RuW (Imma) / DFT (r2SCAN) / density of states N(E) averaged over approximately EF ± 0.2 eV 0.980 states/eV per atom / mean magnitude of the group velocity on the Fermi surface 3.425 10⁵ m/s
AsMgNi5 (P4/mmm) / DFT-PBEsol / density of states N(E) averaged over approximately EF ± 0.2 eV 0.924 states/eV per atom
As4Au3Ca2 (P4mm) / PBEsol+SOC / density of states N(E) averaged over approximately EF ± 0.2 eV 0.449 states/eV per atom
MoPt2 (Immm), +2% biaxial strain in the (010) plane, other dimensions held / optB88-vdW / density of states N(E) averaged over approximately EF ± 0.2 eV 0.654 states/eV per atom / mean magnitude of the group velocity on the Fermi surface 4.982 10⁵ m/s
Ag5Pt3 (Cmmm), applied [100]–[010] shear of +4.5% / DFT-PBEsol / density of states N(E) averaged over approximately EF ± 0.2 eV 0.470 states/eV per atom / E_strained − E_unstrained 6.261 meV atom⁻¹ / shear stress τ 2.882 GPa
CoFe4In2 (R-3m) / r²SCAN-L / density of states N(E) averaged over approximately EF ± 0.2 eV 0.579 states/eV per atom / spin polarization near the Fermi level -25.50 % / maximum local spin moment 2.533 μ_B
AgAl6CoRu2 (Amm2), at 20 GPa / hybrid DFT (HSE06) / density of states N(E) averaged over approximately EF ± 0.2 eV 0.253 states/eV per atom
PuRh3 (Pm-3m), +1.2% isotropic strain within the (111) plane / hybrid DFT (HSE06) (remark: doubtful: the cells may be in different spin or electronic states, so their differences needn't come from the stated change) / density of states N(E) averaged over approximately EF ± 0.2 eV 0.840 states/eV per atom / mean magnitude of the group velocity on the Fermi surface 3.917 10⁵ m/s / E_strained − E_unstrained -73.16 meV atom⁻¹ / ⟨σ∥⟩ (tension positive) 5.220 GPa
Sr2ZrTaO6 (Fm-3m) / DFT (r2SCAN) / density of states N(E) averaged over approximately EF ± 0.2 eV 0.197 states/eV per atom / Voigt–Reuss–Hill shear modulus 86.43 GPa / VRH Young's modulus 223.7 GPa / elastic tensor component C11 370.6 GPa / elastic tensor component C12 86.41 GPa / elastic tensor component C44 61.24 GPa
NaCl-type BiLu, ε_[001] = -1.5%, uniaxial / LDA+SOC / density of states N(E) averaged over approximately EF ± 0.2 eV 0.189 states/eV per atom / mean magnitude of the group velocity on the Fermi surface 6.865 10⁵ m/s
Sr2Mn2CP2 (C2/m) / optB88-vdW / density of states N(E) averaged over approximately EF ± 0.2 eV 0.656 states/eV per atom
AlCuZr (Imma) / v2-sregTM / density of states N(E) averaged over approximately EF ± 0.2 eV 1.178 states/eV per atom
NbS3SeSn (Pm) / rev-vdW-DF2 / density of states N(E) averaged over approximately EF ± 0.2 eV 0.408 states/eV per atom
InPdPtY (P63mc) / PBEsol+SOC / density of states N(E) averaged over approximately EF ± 0.2 eV 0.562 states/eV per atom
Cd2PbS4Sn (Pmmm) / LAK / density of states N(E) averaged over approximately EF ± 0.2 eV 0.128 states/eV per atom
Fe4STe3 (P4mm) / vdW-DF-cx / density of states N(E) averaged over approximately EF ± 0.2 eV 0.885 states/eV per atom / spin polarization near the Fermi level 23.43 % / maximum local spin moment 2.265 μ_B
BiCuOTe (P4/nmm) / DFT-PBEsol / density of states N(E) averaged over approximately EF ± 0.2 eV 0.104 states/eV per atom
Ge4In2Sr3 (C2/m) / DFT (r2SCAN) / density of states N(E) averaged over approximately EF ± 0.2 eV 0.080 states/eV per atom
RhRuTi4 (P4/mmm), in the unit cell of Zr4RuRh / MS-B86bl / density of states N(E) averaged over approximately EF ± 0.2 eV 1.119 states/eV per atom
Co2Si2W (I4/mmm) / MVS / density of states N(E) averaged over approximately EF ± 0.2 eV 0.761 states/eV per atom
CaIrLaZn (Amm2), under uniaxial strain of -2.25% in the [001] direction, other dimensions fixed / r²SCAN+SOC / density of states N(E) averaged over approximately EF ± 0.2 eV 0.625 states/eV per atom / mean magnitude of the group velocity on the Fermi surface 3.634 10⁵ m/s
CoNiP4W2 (P-3m1), applied [0001]–[1-100] shear of +4.5% / rMGGAC (remark: doubtful: the run may have ended in a false, metastable or unconverged electronic or spin state) / density of states N(E) averaged over approximately EF ± 0.2 eV 0.331 states/eV per atom
PtSiTi (P63mc) / rev-vdW-DF2 / density of states N(E) averaged over approximately EF ± 0.2 eV 0.344 states/eV per atom
face-centered cubic Al / WC / density of states N(E) averaged over approximately EF ± 0.2 eV 0.387 states/eV per atom / mean magnitude of the group velocity on the Fermi surface 14.91 10⁵ m/s